Within r²SCAN on r²SCAN+rVV10 geometries, intact adsorbed Y(EtCp)3 on low-cristobalite SiO2 (101) facet terminated by single silanols at 4.9/nm² (coverage 0.61 per nm²) is found to have a vacuum level with the adsorbate relative to that of the adsorbate-free surface of -0.18 eV. Within r²SCAN on r²SCAN+rVV10 geometries, intact adsorbed aniline on β-Ga2O3 (010) surface without adsorbates (coverage 0.73 per nm²) (remark: the surface is metastable, as it has a lower form) is found to have a vacuum level with the adsorbate relative to that of the adsorbate-free surface of -1.21 eV. Intact adsorbed MoF6 on hydroxylated m-HfO2(001) at a bridging OH coverage of 7.6 nm⁻² (coverage 0.95 per nm²) was studied in r²SCAN on r²SCAN+rVV10 geometries (remark: at best metastable, as a reacted form is lower), where its vacuum level with the adsorbate relative to that of the adsorbate-free surface equals 0.99 eV. Intact adsorbed MoO2Cl2 on clean diamond(100)-(2×1) surface with symmetric dimers (coverage 0.99 per nm²) was studied in r²SCAN on r²SCAN+rVV10 geometries (remark: partly dissociated, with a bond stretched by over 18%), where its vacuum level with the adsorbate relative to that of the adsorbate-free surface equals 0.27 eV. Within r²SCAN on r²SCAN+rVV10 geometries, intact adsorbed iPrOH on bare (111) surface of cubic bixbyite In2O3 (coverage 0.56 per nm²) is found to have a vacuum level with the adsorbate relative to that of the adsorbate-free surface of -0.46 eV. Within r²SCAN on r²SCAN+rVV10 geometries, the adsorbed product of the step O-H* + Ta(NtBu)(NEt2)3 → O-Ta(NtBu)(NEt2)2* + HNEt2 on hydroxylated hexagonal La2O3(0001) (10.0 OH/nm²) (coverage 0.83 per nm²) (remark: one of several forms of this termination; the surface is metastable, as it has a lower form; the product may have lower forms) is found to have a vacuum level with the adsorbate relative to that of the adsorbate-free surface of 0.61 eV. Within r²SCAN on r²SCAN+rVV10 geometries, intact adsorbed HfI4 on a-Si2N2O carrying 1.7 NH2, 3.4 OH and 3.4 NH groups per square nanometre (coverage 0.85 per nm²) (remark: one small patch, and a learned potential made the glass; the surface is metastable, as it has a lower form; a bond of the surface opens) is found to have a vacuum level with the adsorbate relative to that of the adsorbate-free surface of 1.86 eV. Within r²SCAN on r²SCAN+rVV10 geometries, intact adsorbed H2O2 on clean (10-10)-oriented GaN surface (coverage 1.01 per nm²) (remark: at best metastable, as a reacted form is lower) is found to have a vacuum level with the adsorbate relative to that of the adsorbate-free surface of -0.20 eV.